DFT results

## vacuum-separated HfO2 (-111) slab containing 5 cation layers and constructed from the monoclinic structure (space group P21/c), HF uptake: 1 per 44 Å² per face
r2SCAN+rVV10 results
remark: not checked against measurements
surface energy γ (mean of both faces, relative to the crystal and free HF at 0 K): 0.7 J m⁻²
formation energy relative to monoclinic P21/c bulk and gas-phase HF at 0 K: 187.2 meV per cation
energy of adsorption on the initially bare film, per HF (negative when energetically favoured): -2.219 eV

## C54 TiSi2(001)/TiSi2(001) interface with 11.9 N atoms/nm², close-packed rows parallel across the stack, lowermost layer listed first, axes a, b, c in order of increasing length
LAK + Landauer transport results
remark: the same calculation in r2SCAN missed its lab check on sharp joins of pure metals; an idealized interface
resistance-area product: 3.58 fΩ m²
electron reflection coefficient R (mean): 66.0 %
Landauer G/A: 0.1843 ×10¹⁵ S/m²

## a free-standing (001) film of 3 cation layers cut from β (C2/m) Ga2O3, indexed on a 12.2 × 3.0 × 5.8 Å cell, bare
one-shot HSE06 on r2SCAN+rVV10 orbitals and geometries results
remark: this method missed its lab check; it may have no barrier to the lower form; only metastable; the k-mesh can miss a band edge
ionisation energy I from bulk E_v at the face with higher E_vac: 9.15 eV
bulk-based ionization potential (IP) of the surface with lower E_vac: 9.05 eV

## rhodium aluminide (RhAl) (Pm-3m), randomly distributed Rh_Al substitutional defects, Al-site fraction 12%, overall site fraction 6.1/100
DFT (PBEsol) results
mass per unit volume: 8.71 g/cm3
volume change relative to the perfect crystal with the same number of lattice sites (uncertainty at least 0.5 percentage points): 1.2 %

## amorphous SiO2 with 4.1 OH/nm², reaction O-H* + Hf(OiPr)4 → O-Hf(OiPr)3* + iPrOH (Hf(OiPr)4 = tetraisopropoxohafnium) at a full inhibitor layer of bis(dimethylamino)dimethylsilane (bound by SiMe2(NMe2)2 + H* → SiC4H12N* + C2H7N; 2.1 per nm²), supercell area of 1.45 nm²
HSE06-D3(BJ)//r2SCAN+rVV10 results
remark: not checked against measurements; one patch of a glass that a learned potential made; the slab has a lower form
reaction energy to the adsorbed products, relative to the separated reactants: -0.75 eV

## gas-phase DEA reaction AlBr3 + e⁻ → AlBr2⁻ + Br
r2SCAN-D4//ωB97X-D3(BJ) results
remark: not checked against measurements
thermochemical onset at 0 K: 1.89 eV

## intermediate in the aqueous cleavage of the Si-O bond of Si(OH)3-OAs(OH)2 (a cluster model of arsenic-doped oxide) by OH⁻, 3 further explicit waters, etchant at 1 mol/L, associative path; at this point: adduct
B3LYP-D4/C-PCM results
r(Si–O_leaving): 1.810 Å

## aqueous cleavage of the Hf-O bond of Hf(OH)3-OZr(OH)3 (a cluster model of doped or mixed HfO2) by acid hydrolysis with H3O⁺, 3 extra explicit H2O, [etchant] = 1 M, hydrolysis pathway
ωB97M-V/C-PCM//B3LYP-D4 results
remark: this method missed its lab check; the change with temperature is unreliable; the metal has fewer neighbors than in many solids, so may react far more easily than its film; the metal may hold too few waters; ωB97M-V's barriers on metals are below measured ones; forms with a further bridge, which can be much lower, were left out
per-bond log10 TST rate (rate in s⁻¹) for 1 M etchant at T = 80 °C: -0.4
per-bond log10 TST rate (rate in s⁻¹) for 1 M etchant at T = 160 °C: 1.9

## amorphous 1:3:2 indium-gallium-zinc oxide, O atom (bonded to 2 Ga and 1 Zn at 1.86 to 1.98 Å), defect-free, melt-quenched sample 5
HSE06 on r2SCAN geometries results
remark: such values missed their lab check; a learned potential made the glass
¹⁷O quadrupole coupling constant (C_Q): 5.51 MHz

## InGaZnO4 in a low-density amorphous state at 5.53 g/cm³, O atom (bonded to 1 Ga and 2 Zn; 2.95 Å from the defect) at interstitial H (charge -1; as H on metal; nearest metals Zn at 1.6 Å, Zn at 1.7 Å, Zn at 2.9 Å, Zn at 3.1 Å and In at 3.3 Å)
DFT (r2SCAN) results
remark: such values missed their lab check; a learned potential made the glass; usually not the lowest form at this charge
¹⁷O quadrupole coupling constant (C_Q): 5.83 MHz
electric field gradient asymmetry parameter: 0.25

## Ru atom dissolved interstitially in amorphous Ru80P20, relaxed from the largest voids, site-averaged
DFT (r2SCAN) results
remark: a learned potential made the glass
electrons lost by Ru at its resting site (Bader analysis): 0.06 e
Bader atomic volume of Ru in the relaxed resting position: 13.6 Å3
magnetic moment on Ru at its relaxed site: 0.0 μB
relaxed NN distance around Ru: 2.31 Å

## otherwise bare Ge(001)-(2×1) strained −1.5% in plane, reaction SiH2* → SiH* + H* (decomposition of an adsorbed fragment; the group's H moves to a surface Ge atom that is bonded to its site) bridging neighbouring atoms of two dimers in one row (Ge and Ge), surface supercell of 2.48 nm²
transition-state theory on RPBE//r2SCAN+rVV10 results
remark: r2SCAN+rVV10 missed its lab check on barriers
lg(k/s⁻¹) at 300 °C: 3.6
lg(k/s⁻¹) at 400 °C: 5.0
lg(k/s⁻¹) at 500 °C: 6.1

## an O vacancy near the interface of amorphous SiO2 on amorphous InGaZnO4, 3.3 Å into the amorphous InGaZnO4 from interface 1, at a site bonded to 1 Ga + 1 In + 2 Zn, Fermi level at the VBM of amorphous InGaZnO4, against O2 molecules
hybrid DFT (HSE06) results
remark: one site in one model; includes a wider rearrangement of the stack; not converged with the cell's size; a lower structure may be missing; not checked against measurements
defect formation energy in charge state +2: -2.33 eV

## rhenium (Re) (P6_3/mmc), B interstitial at the (0001) I2 stacking fault
DFT (r2SCAN) results
boron Bader net charge at the most energetically favourable site within the fault: -0.77 e
d_NN(B), lowest-energy fault site: 2.072 Å
Bader charge of B far from the fault: -0.78 e
shortest interatomic distance to B at a site far from the fault: 2.063 Å
V_rel (far from the fault): 7.4 Å3

## polar orthorhombic (Pca21) ZrO2 with Ti on 6.25% of the cation sites, (111) thin film under -2% biaxial strain, one quasirandom Zr30Ti2O64 supercell
r2SCAN+rVV10 results
average Bader charge of Ti: 2.35 e
average Bader charge of Zr: 2.69 e
average Bader charge of O: -1.33 e

## the aqueous oxidation of the Si-Si bond of SiH2(SiH3)-SiH3 (a cluster model of silicon) by H2O2 with F⁻, 3 further explicit waters, etchant at 1 mol/L, its parts already together, multistep oxidation
PBE0-D3(BJ)/SMD//B3LYP-D4 results
remark: this method missed its lab check
Gibbs energy change ΔG for forming the prereaction complex from the separated reactants at 25 °C: 22.9 kJ mol⁻¹
free energy of TS1 with respect to the isolated reactants at 25 °C (Si–O formation with 2 H transfers): 74.6 kJ mol⁻¹
Gibbs free energy of the intermediate (bond intact) relative to the separated reactants at 25 °C: 72.9 kJ mol⁻¹
TS2 free energy at 25 °C referenced to infinitely separated reactants (Si-O bond making, Si-Si and O-O bond breaking, 4 H transfers): 92.5 kJ mol⁻¹
product-complex free energy at 25 °C, referenced to the free reactants: -447.1 kJ mol⁻¹